O-site N dopant in low-density a-InGaZnO4 (5.24 g/cc), at an O site originally bonded to Ga at 1.82 Å, Ga at 1.89 Å, Zn at 2.03 Å by DD-PBE0 (remark: a learned potential made the glass; not checked against measurements, and a related check on crystals missed; one site in one model) => energy of reaction of ½N2 with the oxygen vacancy of charge 0 to give a filled site of charge -1 (Fermi level at the bottom of the conduction band, negative if energetically favourable) -0.89 eV, energy of reaction of ½N2 with the oxygen vacancy of charge +2 to give a filled site of charge -1 (Fermi level at the bottom of the conduction band, negative if energetically favourable) -1.32 eV